Compound & Space group & Theory & Density [g/cm³] & E$_{compound}$ − E$_{competing}$ phases [meV atom⁻¹] & Density of states at the Fermi energy [per eV per atom] \\
\hline
orthorhombic Pr5 Pt7 Sr2 & Pnma & r²SCAN+rVV10 & 10.79 & 11 & 0.53 \\